Simulation summary

ScRu6As4 [No. 187] by r2SCAN meta-GGA -> unscreened free-electron (Drude) plasma energy 2.78 eV, minimum unscreened plasma energy over polarizations 1.94 eV, lowest bulk plasmon energy 22.52 eV, α_s (opaque sample) 44 %, visible light transmittance of a 10 nm film 18 %, spectral width of the indefinite-permittivity range 0.07 eV
Rb2Bi(IO3)5 [No. 39] by r2SCAN meta-GGA -> electric field gradient V_zz at Bi 10.9 ×10²¹ V/m², electric field gradient asymmetry η at the bismuth nucleus 0.63, magnitude of the Bi quadrupole coupling constant 111 MHz, max. NQR freq. (Bi) 18.0 MHz
K2IrAgH6 [No. 164] by r2SCAN meta-GGA -> electric field gradient V_zz at H 1.15 ×10²¹ V/m², electric field gradient asymmetry η at the hydrogen nucleus 0.04, magnitude of the H quadrupole coupling constant 0.080 MHz, max. NQR freq. (H) 0.061 MHz
ScPTe [No. 59] by HSE06 hybrid DFT -> calculated VBM–CBM gap 0.00 eV
La2Cu3 [No. 63] by r2SCAN meta-GGA -> PDOS(E_F) of lanthanum 5d orbitals per eV per atom of La 1.12, PDOS(E_F) of lanthanum 4f orbitals per eV per atom of La 0.12, PDOS(E_F) of copper 3d orbitals per eV per atom of Cu 0.065
Ti6VS12 [No. 12] by r2SCAN meta-GGA -> Ti 3d electron count per atom (filled states) 2.7, centre of gravity of the occupied Ti 3d states with respect to the Fermi energy -3.42 eV, V 3d electron count per atom (filled states) 3.8, centre of gravity of the occupied V 3d states with respect to the Fermi energy -1.88 eV, S 3p electron count per atom (filled states) 4.6, centre of gravity of the occupied S 3p states with respect to the Fermi energy -3.58 eV
CrFeCo2 [P4/mmm] by r2SCAN meta-GGA -> stiffness coefficient c11 243 GPa, stiffness coefficient c12 139 GPa, stiffness coefficient c13 124 GPa, stiffness coefficient c33 213 GPa, stiffness coefficient c44 166 GPa, stiffness coefficient c66 140 GPa
NaGaHfCl6 [P-31c] by r²SCAN+rVV10 -> magnitude of the Ga quadrupole coupling constant 0.828 MHz, max. NQR freq. (Ga) 0.414 MHz, electric field gradient V_zz at Hf -0.032 ×10²¹ V/m², electric field gradient asymmetry η at the hafnium nucleus 0.00, magnitude of the Hf quadrupole coupling constant 2.57 MHz, max. NQR freq. (Hf) 0.551 MHz
Ca2MgAu4Sn3 [No. 115] by r2SCAN meta-GGA -> Im ε_inter at ħω = 0.5 eV 71, Im ε_inter at ħω = 0.75 eV 35, Im ε_inter at ħω = 1 eV 17, Im ε_inter at ħω = 1.25 eV 16, Im ε_inter at ħω = 1.5 eV 15, Im ε_inter at ħω = 2 eV 13
AgAlP2Se6 [C2] by r²SCAN+rVV10 -> shear modulus μ 17.0 GPa, Young's modulus 43.2 GPa, Poisson's coefficient ν 0.27, ρ 4.73 g/cm^3, bulk modulus 25.5 GPa, A_U 4.0
Ba2SnTe2Se2 [No. 11] by r²SCAN+rVV10 -> calculated smallest direct gap including spin–orbit coupling (SOC) 1.08 eV
Hf3CoAl3Ge2 [No. 189] by r2SCAN meta-GGA -> ⟨ε_2^inter⟩ (800–2500 nm) 25
Na3Sr7Pt2 [Cmmm] by r2SCAN meta-GGA -> real part of the dielectric constant at a wavelength of 633 nm -7.7, imaginary part of the dielectric constant at a wavelength of 633 nm 5.2
CuPtF6 [No. 2] by r2SCAN meta-GGA -> magnetic moment 0.12 Bohr magnetons per atom
Ba2LuCu3O6 [No. 123] by r²SCAN+U -> magnetic moment 0.00 Bohr magnetons per atom
Cd2PdBr8 [No. 12] by r²SCAN+rVV10 -> m*_DOS (electrons) 8.3 m_0, conduction band effective density of states N_c at 300 K 6e+20 per cm³, CB1–CB2 separation 0.13 eV, hole effective mass 2.0 m_0, valence band DOS mass 3.3 m_0, effective density of states in the valence band at 300 K 1.5e+20 per cm³